First-principles data

Task: estimate the LC-ωPBE-D3(BJ)/SMD//B3LYP-D4 result for the aqueous cleavage of the Si-N bond of Si(NH2)3-NHBH2 (a cluster model of SiBN) by water (helped by H3PO4) (3 further explicit waters, etchant at 1 mol/L, associative path) (remark: this method missed its lab check).
Answer: ΔG_TS4 relative to infinitely separated reactants (Si-O made, H transferred), 25 °C -21.6 kJ mol⁻¹, Gibbs free energy of the fourth intermediate (adduct) relative to the separated reactants at 25 °C -97.0 kJ mol⁻¹, G(TS5) − G(separated reactants) for H transfer at 25 °C -34.7 kJ mol⁻¹, ΔG(INT5, adduct) at 25 °C relative to separated reactants -34.3 kJ mol⁻¹, TS6 Gibbs energy vs. free reactants (Si-N bond rupture, 25 °C) -19.7 kJ mol⁻¹ and relative free energy of the product complex (PC) at 25 °C, with the sum of the isolated reactants set to zero -136.0 kJ mol⁻¹

Task: estimate the ωB97M-V/C-PCM//B3LYP-D4 result for the aqueous etch step in which water breaks the Si-O bond of the Al-silicate cluster SiF₃-OAl(OH)₂(H₂O) with the aid of H₃PO₄ (3 further explicit waters, etchant at 1 mol/L, associative path) (remark: this method missed its lab check; includes the metal's uptake of water; the metal may hold too few waters; forms with a further bridge, which can be much lower, were left out).
Answer: G(TS4) − G(separated reactants) for Si-O cleavage at 25 °C 24.8 kJ mol⁻¹ and relative free energy of the product complex (PC) at 25 °C, with the sum of the isolated reactants set to zero -35.3 kJ mol⁻¹

Q: What does r²SCAN-D4/SMD//B3LYP-D4 give for the aqueous cleavage of the Si-O bond of SiF3-OSiH3 (a cluster model of SiO2) by acid hydrolysis with H3O⁺ (6 further explicit waters, etchant at 1 mol/L, associative path) (remark: this method missed its lab check; no saddle was found, so a constrained structure stands in for it; probably too high, as the hydronium must stay beside the bond)?
A: The G(TS4) − G(separated reactants) for Si-O cleavage at 25 °C is 36.8 kJ mol⁻¹.

Q: What does PBE0-D3(BJ)/SMD//B3LYP-D4 give for the aqueous oxidation of the Si-H bond of SiH2(NH2)-H (a cluster model of hydrogen-rich nitride or polysilazane) by HO2⁻ (3 further explicit waters, etchant at 1 mol/L, multistep oxidation) (remark: this method missed its lab check)?
A: The Gibbs energy of the fourth transition state relative to the separated reactants (H-O forms, Si-H breaks and O-O breaks, 25 °C) is 40.8 kJ/mol and the relative free energy of the product complex (PC) at 25 °C, with the sum of the isolated reactants set to zero is -438.1 kJ mol⁻¹.